Calculated properties

Within G0W0 from r2SCAN, Mo2HgCaO8 (I-4) is found to have a calculated excess of the least direct gap over the band gap by G0W0, before the exciton of 0.09 eV.
ZrTmKSe4 (P-1) was studied in G0W0 from r2SCAN (remark: 4f levels left out), where its calculated excess of the least direct gap over the band gap by G0W0, before the exciton equals 0.00 eV.